Calculated properties

1. gaseous TaBr5, name: tantalum pentabromide: G0W0@ωB97X-D3(BJ)//ωB97X-D3(BJ) (remark: not checked against measurements) ionization energy of occupied level 1, counted from the highest, degenerate levels grouped 10.2 eV, ionization energy of occupied level 2, counted from the highest, degenerate levels grouped 10.6 eV, ionization energy of occupied level 3, counted from the highest, degenerate levels grouped 11.2 eV, ionization energy of occupied level 4, counted from the highest, degenerate levels grouped 12.2 eV, ionization energy of occupied level 5, counted from the highest, degenerate levels grouped 12.8 eV, ionization energy of occupied level 6, counted from the highest, degenerate levels grouped 13.1 eV
2. gaseous BaF2, name: barium difluoride: G0W0@ωB97X-D3(BJ)//ωB97X-D3(BJ) ionization energy of occupied level 1, counted from the highest, degenerate levels grouped 11.4 eV